Computed values

* CoMg (Fd-3m, #227), transition: Curie: r²SCAN linear response MFA Curie temperature from linear-response J_ij 1560 K, θ_CW (linear response) 1560 K, width of the magnon spectrum calculated by linear response 905 meV
* TiCrN (P4/nmm, #129), double counting: following, bands: r2scan, kelvin: 600: r²SCAN+DMFT at 600 K, paramagnetic gap in the paramagnetic DMFT spectral function 0.0 eV, m*/m_DFT from DMFT 1.30, DMFT Sommerfeld coefficient C_el/T per formula unit 5.0 mJ/(mol K²), max. long-lived local moment m_z (DMFT, PM phase) 0.30 μB, maximum instantaneous local moment along a single axis (DMFT) 1.93 μB
* Ga2Mn9Ti6Si (C2221, #20): DFT (r2SCAN) (remark: the magnetic order is undecided) largest site-resolved magnetic moment 3.03 μB, saturation magnetisation μ_0M_s 0.19 T, absolute spin polarisation at the Fermi level 5 %
* ScAs3S6 (R3, #146): r²SCAN+rVV10 computed electronic band gap 2.23 eV
* Cu2SiO4 (I41/amd): r²SCAN+U E_form -1.75 eV/atom
* GeNbO4 (Cc, #9): PET-MAD, harmonic, on a structure that the potential relaxed and DFT didn't lowest zone-center optical phonon frequency (MLIP, imaginary shown as negative) 76 cm^-1, maximum phonon frequency at Γ from a machine-learned interatomic potential (no NAC) 888 cm^-1, MLIP-predicted frequency of the softest cell-doubling mode (negative for an unstable mode) 41 cm^-1, MLIP minimum phonon frequency ω_min (negative if imaginary, otherwise 0) 0 cm^-1, phonon ω_max (MLIP) 923 cm^-1, mean phonon frequency ⟨ω⟩ (MLIP) 367 cm^-1
* Mn2TiO6 (P42/mnm): r²SCAN+U largest site-resolved magnetic moment 2.53 μB, saturation magnetisation μ_0M_s 0.00 T, energy of the lowest non-ferromagnetic order relative to the ferromagnetic state -14 meV per magnetic atom
* Co3NiS4 (I-42m, #121): r²SCAN+rVV10 (remark: the magnetic order is undecided) magnetic moment 0.12 μB per atom
* AlMn4Ti3 (P4/mmm, #123): DFT (r2SCAN) largest site-resolved magnetic moment 2.66 μB, saturation magnetisation μ_0M_s 0.64 T, absolute spin polarisation at the Fermi level 51 %
* Ti2ZrSi (Cmcm, #63): DFT (r2SCAN) E_form -0.61 eV/atom
* Al2BeO4 (Fd-3m, #227): DFT (r2SCAN) ρ_calc 3.71 g/cm3, energy relative to competing phases 54 meV atom⁻¹, E_coh 6.37 eV/atom [measured: Al2BeO4 (chrysoberyl, Pnma): density 3.71 g/cm³]
* AuHgBr3 (Cm, #8): r²SCAN+rVV10 ρ_calc 7.20 g/cm3, energy relative to competing phases 78 meV atom⁻¹, E_coh 2.09 eV/atom
* Hf3V2O8 (P2/m): DFT (r2SCAN) ρ_calc 8.32 g/cm3, E_coh 7.16 eV/atom, DOS at E_F 0.053 per eV per atom
* Al2(CN2)3 (R-3c), (01-12) surface: DFT (r2SCAN) E_vac − E_VBM 6.83 eV
* Ba3Nb2Mo2O12 (I-42d): DFT-PBEsol bulk modulus B_0 196 GPa
* BaLiAs (P-6m2, #187): r²SCAN+rVV10 bulk modulus B_0 38 GPa
* FeCaN (P42/mmc, #131): DFT-PBEsol bulk modulus B_0 102 GPa
* Sn2CuTi5 (I4/mcm, #140): DFT-PBEsol (remark: the magnetic order is undecided) magnetic moment 0.00 μB per atom
* SnMg2Ba (P4/nmm, #129): DFT (r2SCAN) ρ_calc 4.13 g/cm3, energy relative to competing phases 52 meV atom⁻¹, E_coh 2.65 eV/atom, DOS at E_F 0.33 per eV per atom
* Tc2OBr2Cl4 (C2/m, #12): r²SCAN+rVV10 ρ_calc 4.17 g/cm3, energy relative to competing phases 80 meV atom⁻¹, E_coh 3.63 eV/atom
* WNbSrTe5 (P-1, #2): DFT (r2SCAN) ρ_calc 6.87 g/cm3, energy relative to competing phases 69 meV atom⁻¹, E_coh 4.13 eV/atom, DOS at E_F 0.41 per eV per atom
* Cs3PdPb4 (Pmmn): DFT (r2SCAN) ρ_calc 6.17 g/cm3, energy relative to competing phases 43 meV atom⁻¹, E_coh 2.51 eV/atom, DOS at E_F 0.28 per eV per atom
* V2Se9 (C2/c, #15): r²SCAN+rVV10 V/N 24.6 A^3/atom
* AlFeV2 (F-43m, #216), j: 0.45, double counting: fixed, bands: r2scan, kelvin: 600: r²SCAN+DMFT at 600 K with J = 0.45 eV and a fixed double counting spectral weight on magnetic ions normalised to the total at the poorer edge of the DMFT energy gap, assigned 0 if there is no gap or a broad band sets it 0.00 %